Na$_{7}$Ba$_{14}$CaN$_{6}$ [R$\bar{3}$c, #167] / r²SCAN+rVV10 / total magnetic moment per atom 0.01 μB per atom
RaUAs$_{2}$ [R$\bar{3}$m, #166] / r²SCAN+rVV10 / total magnetic moment per atom 0.50 μB per atom
Fe$_{2}$Co$_{5}$ [P$\bar{1}$, #2] / r2SCAN / total magnetic moment per atom 2.17 μB per atom
Zn$_{2}$FeCr$_{3}$O$_{8}$ [R$\bar{3}$m, #166] / r²SCAN+U / total magnetic moment per atom 0.00 μB per atom
Fe2Rh5Pt5 [C2/m] / r2SCAN / total magnetic moment per atom 0.00 μB per atom
KAg$_{2}$MnBr$_{6}$ [P1, #1] / r²SCAN+U+rVV10 / total magnetic moment per atom 0.00 μB per atom
tau-boride Ti$_{2}$Co$_{21}$B$_{6}$ / r2SCAN / total magnetic moment per atom 0.88 μB per atom
Fe$_{5}$Ga [Cmmm, #65] / r2SCAN / total magnetic moment per atom 2.19 μB per atom
Hf$_{6}$Co$_{5}$Cu [Immm, #71] / r2SCAN / total magnetic moment per atom 0.35 μB per atom
Y$_{3}$Ni$_{8}$Ir [R$\bar{3}$m, #166] / r2SCAN / total magnetic moment per atom 0.19 μB per atom
K$_{3}$Fe$_{2}$Se$_{4}$ [Pnma, #62] / r²SCAN+rVV10 / total magnetic moment per atom 0.00 μB per atom
NiGe(BO$_{3}$)$_{2}$ [R$\bar{3}$, #148] / r²SCAN+U / total magnetic moment per atom 0.20 μB per atom
Mn$_{5}$As$_{4}$ [Cmc2$_{1}$, #36] / r2SCAN / total magnetic moment per atom 0.41 μB per atom
K3MnS3 [P21/c] / r²SCAN+rVV10 / total magnetic moment per atom 0.00 μB per atom
W3MnIr4 [I4/mmm] / r2SCAN / total magnetic moment per atom 0.00 μB per atom
Cr$_{5}$Ir$_{6}$Al [Immm, #71] / r2SCAN / total magnetic moment per atom 0.00 μB per atom